First-principles data

bare Ga2O3(010) in its β phase, ordered monolayer of the thiol C8H18S (R-SH → RS* + H*, R = octyl, H* on a surface anion), Γ = 1.46 molecules nm⁻², 1/cell / BEEF-vdW on rev-vdW-DF2 geometries (remark: not checked against measurements; the uncoated surface has a lower, rebuilt form) / reaction energy per molecule (from the uncoated surface and the gas, negative if favourable): -2.98 eV
bare Rh(111), ordered monolayer of the alcohol C10H5F17O (R-OH → RO* + ½ H2, R = 1H,1H,2H,2H-perfluorodecyl), 3.22 molecules per nm², 2 per cell / r²SCAN+rVV10 on rev-vdW-DF2 geometries (remark: not checked against measurements) / reaction energy per molecule (from the uncoated surface and the gas, negative if favourable): -1.26 eV / work function of the uncoated surface: 5.24 eV